r²SCAN run on Sr2Ag4Zn3 intermetallic (space group #69) finished: principal EFG component V_zz at the Sr site = 2.95 ×10²¹ V/m², asymmetry parameter η of the Sr EFG tensor = 0.46, absolute value of the nuclear quadrupole coupling constant of strontium = 21.7 MHz, highest NQR transition frequency for Sr = 3.56 MHz, principal EFG component V_zz at the Ag site = 6.36 ×10²¹ V/m², asymmetry parameter η of the Ag EFG tensor = 0.90
r²SCAN run on Sr2Zn4Ge3Bi (space group P-4m2) finished: principal EFG component V_zz at the Sr site = 2.22 ×10²¹ V/m², asymmetry parameter η of the Sr EFG tensor = 0.31, absolute value of the nuclear quadrupole coupling constant of strontium = 16.4 MHz, highest NQR transition frequency for Sr = 2.71 MHz, principal EFG component V_zz at the Bi site = -48.2 ×10²¹ V/m², asymmetry parameter η of the Bi EFG tensor = 0.00
r²SCAN run on HfZrTa4 (space group F-43m) finished: principal EFG component V_zz at the Hf site = 0.00 ×10²¹ V/m², principal EFG component V_zz at the Zr site = 0.00 ×10²¹ V/m², principal EFG component V_zz at the Ta site = 4.82 ×10²¹ V/m², asymmetry parameter η of the Ta EFG tensor = 0.00, absolute value of the nuclear quadrupole coupling constant of tantalum = 369 MHz, highest NQR transition frequency for Ta = 79.1 MHz
r2SCAN+U run on europium vanadium fluoride (EuVF6) (space group #148) finished: principal EFG component V_zz at the V site = 7.72 ×10²¹ V/m², asymmetry parameter η of the V EFG tensor = 0.35, absolute value of the nuclear quadrupole coupling constant of vanadium = 9.70 MHz, highest NQR transition frequency for V = 2.05 MHz, principal EFG component V_zz at the F site = 7.03 ×10²¹ V/m², asymmetry parameter η of the F EFG tensor = 0.17
r2SCAN+rVV10 run on LaTeCl (space group #129) finished: principal EFG component V_zz at the La site = -2.19 ×10²¹ V/m², asymmetry parameter η of the La EFG tensor = 0.00, absolute value of the nuclear quadrupole coupling constant of lanthanum = 10.9 MHz, highest NQR transition frequency for La = 2.34 MHz, principal EFG component V_zz at the Te site = -9.51 ×10²¹ V/m², asymmetry parameter η of the Te EFG tensor = 0.00
r2SCAN+U+rVV10 run on MnFeI4 (space group P-42c) finished: principal EFG component V_zz at the I site = -27.6 ×10²¹ V/m², asymmetry parameter η of the I EFG tensor = 0.76, absolute value of the nuclear quadrupole coupling constant of iodine = 460 MHz, highest NQR transition frequency for I = 127 MHz
r²SCAN run on Ca2InGa2 (space group Cmmm) finished: principal EFG component V_zz at the Ca site = -0.32 ×10²¹ V/m², asymmetry parameter η of the Ca EFG tensor = 0.20, absolute value of the nuclear quadrupole coupling constant of calcium = 0.316 MHz, highest NQR transition frequency for Ca = 0.067 MHz, principal EFG component V_zz at the In site = -3.79 ×10²¹ V/m², asymmetry parameter η of the In EFG tensor = 0.05
r²SCAN run on Ca3SiN (space group #221) finished: principal EFG component V_zz at the Ca site = -9.21 ×10²¹ V/m², asymmetry parameter η of the Ca EFG tensor = 0.00, absolute value of the nuclear quadrupole coupling constant of calcium = 9.09 MHz, highest NQR transition frequency for Ca = 1.95 MHz, principal EFG component V_zz at the Si site = 0.00 ×10²¹ V/m², principal EFG component V_zz at the N site = 0.00 ×10²¹ V/m²